DFT results

Formula; Space group; Case; Method; Remark; Result; experiment
Al(CH₃)/Ru(10-15) adsorption system; -; -; RPBE//rev-vdW-DF2; the same calculation in rev-vdW-DF2 missed its lab check; E_form (ref. Al(s), CH₄(g), H₂(g)) -1.24 eV; -
Mo(110)-(2×1)-O (θ = 1/2, 3-fold hollow sites); -; Si atom (bonded to 2 C and 2 N, and to O of the surface) of intact adsorbed SiMe2(NMe2)2, at a coverage of 0.89/nm²; PBEsol ΔSCF on r2SCAN+rVV10 geometries; not checked against measurements; core-level Si 2p3/2 binding-energy shift (relative to Si bonded to 2 N and 2 C in gaseous SiMe2(NMe2)2, after adding the adsorbate-free surface's work function) 0.47 eV; -
α-cristobalite SiO2(101) with 4.9 single silanols per nm²; -; "reaction Hf-O-H* + AlMe3 → Hf-O-AlMe2* + CH4 (next cycle's ligand exchange; following O-H* + HfCl4 → O-HfCl3* + HCl and then O-HfCl3* + H2O → O-HfCl2(OH)* + HCl and then O-HfCl2(OH)* + H2O → O-HfCl(OH)2* + HCl and then O-HfCl(OH)2* + H2O → O-Hf(OH)3* + HCl; the grafted Hf is bonded to one O and one OH of the surface), 1.63 nm² cell"; r2SCAN+rVV10; -; Al-O bond length of the newly formed bond in the product 1.76 Å; -
gaseous LuCl3; -; name: lutetium trichloride; ωB97X-D3(BJ); -; "charge on the Lu atom from Hirshfeld population analysis (HPA) 0.84 e; Hirshfeld charge on each Cl atom -0.28 e"; -
amorphous In-Ga-Zn oxide (In:Ga:Zn = 2:1:2); -; "Ga atom (bonded to 4 O; to 5 O without the defect; 2.69 Å from the defect) at an O vacancy holding one H (charge -1; as H on metal; the missing O was bonded to 2 In and 2 Zn; nearest metals Zn at 2.0 Å, In at 2.1 Å, In at 2.3 Å, Zn at 2.4 Å and Ga at 2.7 Å)"; HSE06 on r2SCAN geometries; "such values missed their lab check; a learned potential made the glass; it may ionize in a larger cell; metals trap two of the electrons, and in HSE06 such forms are almost never as stable as charge +1"; C_Q(⁷¹Ga) -27.0 MHz; -
tetragonal (P42/nmc) HfO2 with Sn on 18.8% of the cation sites; -; stress-free, one quasi-random Hf26Sn6O64 cell; r2SCAN+rVV10; the tetragonal cell is distorted, and is tetragonal only on average; "mean Born dynamical charge of Sn 4.35 e; mean Born dynamical charge of Hf 5.19 e; mean Born dynamical charge of O -2.52 e"; -
organosilicate glass (SiCOH) with CH3/Si = 1/3 (Si₃₀C₁₀O₅₅H₃₀ model); -; reaction Si-CH3 + H2O → Si-OH + CH4 of one molecule with one Si-CH3 bond, one bond chosen as representative, 1.83 Å long, coordination 3 O + 1 C at the attacked Si and 3 H + 1 Si at the leaving C, angles to the bond at that C 110°, 111°, 111°; transition-state theory on r2SCAN+rVV10; "not checked against measurements; the glass is a bond-switching model; may be several orders of magnitude too high; no tunnelling or back reaction"; "log10 of the reaction rate constant k in s⁻¹ at 25 °C, starting from the molecular precursor state beside the bond -23.4; log10 of the reaction rate per bond in s⁻¹ at 25 °C, in equilibrium with the gas at 1 bar -23.5"; -
C₂H₂ adsorbate on the mixed molybdenum/nitrogen termination of beta-Mo₂N(001); -; -; optB88-vdW//rev-vdW-DF2; the same calculation in rev-vdW-DF2 missed its lab check; "adsorption energy E_ads (negative = bound) -2.66 eV; reaction energy of formation from gaseous CH₄ and gaseous H₂ 1.77 eV"; -
a-Al₂O₃ slab with 7.2 surface OH per nm²; -; "reaction [C5H9O2]* + MoCl5 → Cl* + [C5H9O2]MoCl4* at a full inhibitor layer of pivalic acid (bound by tBuCOOH + OH* → C5H9O2* + H2O; 3.6 per nm²), 1.11 nm² of surface per supercell"; r2SCAN+rVV10; "not checked against measurements; from a constrained structure, not a true saddle; one patch of a glass that a learned potential made; the slab has a lower form"; "TS energy relative to separated reactants 3.03 eV; Ea from the adsorbed state 3.45 eV"; -
bare Si(100), with buckled dimers (p(2×2)); -; "C atom (bonded to 3 H and B; one of 3 alike) of intact adsorbed BMe3, coverage 0.85 per nm²"; r2SCAN ΔSCF on r2SCAN+rVV10 geometries; "its lab check passed, but had no case like this; at best metastable, as a reacted form is lower"; C 1s binding energy (referenced to the vacuum level of the adsorbate-free surface, calibrated to one measured line) 287.63 eV; -
bare (10-10) surface of AlN; -; etch step CH3F(g) → CH3 (on 1 N) + F (on 1 Al) (CH3F breaking its C-F bond), simulation box with 0.93 nm² in-plane area; RPBE//r2SCAN+rVV10; not checked against measurements; "energy barrier from the adsorbed reactants to the transition state 0.79 eV; barrier height relative to the separated reactants 0.45 eV; activation energy of the reverse reaction 3.40 eV"; -
a stack of MoS2, WS2 and WS2 (bottom to top) in AbA BcB CaC stacking; -; sites lettered from the bottom, anions in capitals, strained to a common lattice; r2SCAN+rVV10; not checked against measurements; "lattice constant a 3.173 Å; biaxial strain in the MoS₂ layer 0.05 %; biaxial strain in the WS₂ layer -0.02 %; interlayer binding energy per unit area per interface 21.93 meV/Å^2; potential step (top vacuum minus bottom vacuum) -76.2 mV; OOP 2D polarization (positive when pointing up) -0.675 pC/m"; -
amorphous Y₂O₃ with one added Al atom; -; net charge +1, mean of the cells; DD-PBE0 on r2SCAN geometries; "not checked against measurements; a learned potential made the glass; charge or spin leaves the guest in some cells; a saddle is unconfirmed; a lower path may be missing"; barrier for 10 Å migration out of its deepest site 3.53 eV; -
reaction RhCp(CO)2(g) + 5/2 O3(g) → Rh(s) + 3/4 CpH(g) + CO2(g) + 9/4 CO(g) + 5/2 O2(g) + 1/4 H2O(g); -; -; ωB97M-V with measured sublimation enthalpies; this method missed its lab check; enthalpy change of the reaction at 298 K -9.68 eV; -
monoclinic InGaZnO₄ (indium gallium zinc oxide); P2/m, #10; zinc vacancy, Ga and Zn ordered in rows, charge -1, spin 1/2, about Cs symmetry, nucleus: In with 6 O at 2.13 to 2.23 Å, 2.21 Å from the atom with the most spin, mean of 2 alike; HSE06 hybrid DFT; "this charge is never the stable one; the isotropic part lacks core polarization"; "A_iso(¹¹⁵In) -172 MHz; axial hyperfine parameter b for indium-115 (with A∥ = a + 2b) 1.31 MHz"; -
the aqueous cleavage of the Si-N bond of SiF-NH at a corner of the cage Si4(NH)6, whose other corners bear H (a cluster model of silicon nitride) by water (helped by H3PO4); -; 3 further explicit waters, etchant at 1 mol/L, associative path; LC-ωPBE-D3(BJ)/SMD//B3LYP-D4; "this method missed its lab check; in ωB97M-V/SMD it lies below a neighboring minimum, so is no barrier from that side"; "Gibbs free energy change from the isolated reactants to the second transition state (hydrogen transfer) at 25 °C -6.3 kJ/mol; G(TS3, H transfer) − G(isolated reactants) at 25 °C -39.0 kJ/mol"; -
bare β-Si3N4(10-10); -; "Al atom (in CH3Al; bonded to C, and to 3 N of the surface) of reacted AlMe2Cl (split into CH3Al (on N), CH3 (on Si) and Cl (on Si)), coverage 0.76 per nm²"; HSE06 ΔSCF on r2SCAN+rVV10 geometries; "its lab check passed, but had no case like this; its calibration, in a metal, may not carry over; other products may be lower"; Al 2p3/2 binding energy (referenced to the vacuum level of the adsorbate-free surface, calibrated to one measured line) 79.56 eV; -
t-ZrO₂ (001) slab in vacuum (P42/nmc, 6 cation layers); -; hkl in the 3.6 × 3.6 × 5.2 Å cell setting, 2 H₂O/26 Å² adsorbed on each face; one-shot HSE06 on r2SCAN+rVV10 orbitals and geometries; "not checked against measurements; the film left that phase as it relaxed, and what it became depends on the search; sensitive to the arrangement of H; the k-mesh can miss a band edge"; "ionisation energy (mean of both faces) 7.38 eV; electron affinity χ (two-surface average) 1.76 eV; calculated bandgap energy (counting any surface states) 5.62 eV"; -
rutile (TiO₂); -; titanium–oxygen divacancy, charge -1, spin 1/2, about C1 symmetry, nucleus: Ti with 6 O at 1.88 to 2.01 Å, 2.01 Å from the atom with the most spin; HSE06 hybrid DFT; this charge is never the stable one; "⁴⁷Ti hyperfine matrix eigenvalue with the smallest absolute value 3.29 MHz; principal titanium-47 hyperfine parameter of intermediate magnitude 3.72 MHz; principal value of A(⁴⁷Ti) with the largest magnitude 4.04 MHz; core-polarization (CP) term of the ⁴⁷Ti contact hyperfine interaction -1.60 MHz"; -
Co(0001) with 1.2 Cl/nm² on the terrace; -; etch step *CoCl2 + *Cl → CoCl3(g) (the Co is an adatom, and takes Cl from the terrace), periodic surface cell, 0.84 nm² in area; transition-state theory on RPBE//r2SCAN+rVV10; "not checked against measurements; a higher saddle may lie on the way; the products lie above the transition state; the saddle may be that of another motion"; "log10 of the rate constant for crossing the barrier (in s⁻¹) at 25 °C 3.7; log10 of the rate constant for crossing the barrier (in s⁻¹) at 250 °C 7.7; log10 of the rate constant for crossing the barrier (in s⁻¹) at 600 °C 9.8"; -
amorphous Al2O3 between Pt(111) electrodes; -; "Al atom (bonded to 6 O at 1.86 to 2.12 Å; 3.4 Å into the amorphous Al2O3 from the electrode's outer plane) in a stack"; r2SCAN ΔSCF; "atoms' shifts narrowly missed their lab check; one small model of the interface; the oxide's binding energies are probably too high"; binding energy of the aluminum 2p core level from the Fermi energy, calibrated using one experimental line 74.29 eV; -
cubic GaP (gallium phosphide); F-43m, #216; interstitial nickel at the 30° Shockley partial with an phosphorus core, Burgers vector 1/6⟨112⟩, line along ⟨110⟩, glide plane (111), core structure: glide set, with its core atoms paired along the line, one defect per 15.4 Å of line; r2SCAN meta-GGA; this method missed its lab check in Si; dislocation binding energy of the defect with charge 0, positive if attractive 0.70 eV; -
aqueous [MoO2(C2H4NO2)(OH)(H2O)]; -; "octahedral, singlet, ligand bound by 1 O on N and 1 carbonyl O, protonated at amide N; ligand, in any protonation state: acetohydroxamate"; ωB97M-V/SMD//B3LYP-D4 with 12 explicit outer waters; -; net IAO charge on the outer-sphere waters 0.12 e; -
hexagonal Pd₂Si (palladium silicide); P-62m, #189; (10-11)-oriented surface, outer planes as cut: Si/Pd/Pd/Pd at depths of 0.0/0.2/0.7/1.0 Å; rev-vdW-DF2; not checked against measurements; vacuum work function 4.91 eV; Pd2Si (P-62m): work function 5.1 eV
amorphous mixed oxide of indium, gallium and zinc in the atomic proportions 1:2:1; -; "O atom (bonded to 2 In, 1 Ga and 1 Zn; 3.13 Å from the defect) at an O vacancy (charge +2; the missing O was bonded to 1 In and 2 Ga; nearest metals In at 1.8 Å, Ga at 2.1 Å, Ga at 2.9 Å, Zn at 3.2 Å and Ga at 3.3 Å)"; r2SCAN meta-GGA; "such values missed their lab check; a learned potential made the glass"; "NQCC C_Q for ¹⁷O 2.23 MHz; electric field gradient asymmetry parameter 0.52"; -
a single W adatom on W(110) with Ru in a quarter of its top layer; -; -; DFT (PBEsol); "the same calculation in r2SCAN+rVV10 missed its lab check on metal adatoms; the added element's arrangement is assumed"; adatom binding energy relative to the free atom (negative = bound) -7.672 eV; -
Cl atom loss from gaseous SiOCl₂ to form SiOCl; -; -; PBE0-D3(BJ)//ωB97X-D3(BJ); not checked against measurements; bond strength (BDE, 0 K) 4.25 eV; -
C14 Cu₂Cd; -; -; PBEsol + Boltzmann transport; the same calculation in r2SCAN missed its lab check; "electron-phonon resistivity at 673 K along [100] 14.7 μΩ·cm; phonon-limited electrical resistivity along c at 673 K 18.8 μΩ·cm; direction-averaged phonon-limited resistivity at 673 K 15.8 μΩ·cm"; -
transformation of H₂O plus Si(OH)(GeH₃)(SiH₃)₂ into Si(OH)₂(SiH₃)₂ plus GeH₄ under aqueous conditions; -; solutes in molecular (undissociated) form, 1 M in pure water, implicit solvation only; ωB97M-V/SMD//B3LYP-D4; checked against only a few measurements; "ΔG at 25 °C -83.2 kJ/mol; change in electronic energy on reaction -66.4 kJ/mol"; -
a-HfO₂ slab with 6.7 surface OH per nm²; -; "reaction C6H15OSi* + H* → C6H16OSi at a full inhibitor layer of butyl(dimethylamino)dimethylsilane (bound by SiMe2(nBu)(NMe2) + H* → SiC6H15* + C2H7N; 2.5 per nm²), 1.19 nm² of surface per supercell"; transition-state theory on r2SCAN+rVV10; "this method missed its lab check on layers' densities and losses; crowded by its periodic images; one patch of a glass that a learned potential made"; "Arrhenius activation energy for the forward reaction (250 °C) 0.38 eV; log10 A_fwd (pre-exponential in s⁻¹, T = 250 °C) 13.3; 250 °C rate constant in the forward direction, as log10(k/s⁻¹) 9.7; log10(k_−1/s⁻¹) for the reverse step at 250 °C 11.9"; -
reaction HMe-amd* → Me-amd* + H* on Al-terminated RuAl(100); -; HMe-amd: N,N'-dimethylacetamidine, Me-amd: N,N'-dimethylacetamidinate; rev-vdW-DF2; -; "nitrogen-hydrogen distance in the activated complex (bond being broken) 1.30 Å; magnitude of the imaginary vibrational wavenumber at the saddle point, slab kept rigid 1204 1/cm; transition-state net Bader charge of the adsorbate -0.73 e; ZPE correction to the forward barrier -0.17 eV"; -
orthorhombic NiSi (nickel silicide); Pnma, #62; interstitial copper diffusion, lattice constants ordered as b < a < c; r2SCAN meta-GGA; -; "QTAIM charge of Cu in the ground-state configuration -0.07 e; m_Cu, lowest-energy state 0.0 Bohr magnetons; ground-state relaxation volume 15.6 Å3; shortest Cu–Si interatomic distance in the most stable configuration 2.33 Å; shortest Cu–Ni interatomic distance in the most stable configuration 2.46 Å"; -